First-principles data

alpha-cristobalite SiO2 (101) surface, single silanol coverage 4.9 /nm², reaction CoCp(CO)2 → Co(C5H5)(CO)* + CO (neutral ligand's displacement), cell cross-section 1.63 nm² parallel to the surface by rev-vdW-DF2//r2SCAN+rVV10 (remark: not checked against measurements) -> ΔE_ads before reaction (negative if bound) -0.69 eV, reaction energy ΔE, separated reactants → separated products 1.52 eV, reaction energy for the lowest-energy site found, between separated reactants and separated products 1.44 eV, E(adsorbed products) − E(separated reactants), before desorption 1.20 eV, product desorption energy 0.32 eV